Calculated properties

AMSET without the carriers' screening of phonons (r2SCAN's bands fitted to HSE06's, with spin-orbit coupling) predicts that ScSiTe3 [R-3] (temperature: 900, bands: hse06, carriers: electrons, doping: 19) has a Seebeck coefficient calculated with AMSET at 900 K and an electron concentration of 10¹⁹ cm⁻³ of -502 μV K⁻¹, an AMSET-calculated power factor (PF) at 900 K, maximised over electron concentration of 26.8 μW/(cm K²), a (S²σ)_max along the best-performing axis (n-type, T = 900 K, AMSET) of 40.2 μW/(cm K²), a thermoelectric power factor (PF) anisotropy ratio, best/worst axis, with electron doping optimised for the best axis (AMSET, T = 900 K) of 1000 and a peak n-type ZT at 900 K with an assumed lattice thermal conductivity of 1.30.
AMSET without the carriers' screening of phonons (r2SCAN's bands fitted to HSE06's, with spin-orbit coupling) gives double perovskite MoZnBa2O6 (temperature: 900, bands: hse06, carriers: electrons, doping: 19) a Seebeck coefficient calculated with AMSET at 900 K and an electron concentration of 10¹⁹ cm⁻³ of -554 μV K⁻¹, an AMSET-calculated power factor (PF) at 900 K, maximised over electron concentration of 3.6 μW/(cm K²), a (S²σ)_max along the best-performing axis (n-type, T = 900 K, AMSET) of 3.6 μW/(cm K²), a thermoelectric power factor (PF) anisotropy ratio, best/worst axis, with electron doping optimised for the best axis (AMSET, T = 900 K) of 1.0 and a peak n-type ZT at 900 K with an assumed lattice thermal conductivity of 0.29.